- tetragonal Sn$_{4}$Pa (space group I4/m), (112) slab: r2SCAN surface energy 0.68 J/m²
- rhombohedral Al$_{2}$Zr$_{3}$O$_{12}$B$_{2}$ (space group R-3), (0001) slab: r2SCAN surface energy 0.67 J/m²